At the r2SCAN level, monoclinic In$_2$Rb$_2$As$_2$O (C2/m, monoclinic) shows an average nearest-neighbor distance around Rb (CN = 2) of 3.088 Å.